Within SevenNet-0 (machine-learned potential), NaFe4BiO8 (R3m) (remark: not the ground state) is found to have a c44 of 16.68 GPa, a Poisson's ratio (Voigt–Reuss–Hill average) of 0.366, a polycrystalline P-wave velocity of 4.789 km s⁻¹, a polycrystalline shear wave velocity of 2.203 km s⁻¹ and an elastic Debye temperature θD of 318.6 K.